Computed values

compound, symmetry, system, functional, remark, result
α-quartz GeO2, P3121, "N on O's site, charge +1, spin 1, about C1 symmetry, nucleus: O with 2 Ge at 1.72 to 1.77 Å, 2.79 Å from the atom with the most spin", r2SCAN on HSE06 geometries, "a lower, rearranged state exists", CQ(¹⁷O) -7.16 MHz; N↑ − N↓ in the atom's Voronoi cell 0.055 electrons
gallium arsenide, -, "O-vacancy pair (O_As–V_Ga), charge 0, spin 1, about Cs symmetry, nucleus: O with 3 Ga at 2.00 Å, part of the defect, 4.43 Å from the atom with the most spin", r2SCAN on HSE06 geometries, -, CQ(¹⁷O) 7.33 MHz; N↑ − N↓ in the atom's Voronoi cell 0.004 electrons
ordered Hf0.5Zr0.5O2, Pc, "Hf-site Ge, polar orthorhombic phase, Hf and Zr in alternate (001) planes, charge -1, spin 1/2, about C1 symmetry, nucleus: O with 1 Ge at 1.85 Å and 2 Zr at 2.06 to 2.21 Å, 1.85 Å from the atom with the most spin", r2SCAN on HSE06 geometries, this charge is never the stable one, CQ(¹⁷O) -4.24 MHz; N↑ − N↓ in the atom's Voronoi cell 0.042 electrons
A-lanthanum oxide, -, "La-site C, charge +3, spin 1, about C1 symmetry, nucleus: O with 1 C at 1.28 Å and 3 La at 2.67 to 3.18 Å, 3.13 Å from the atom with the most spin", r2SCAN on HSE06 geometries, "a lower, rearranged state exists; not fully relaxed; the sign means little, as η is near 1", CQ(¹⁷O) 6.59 MHz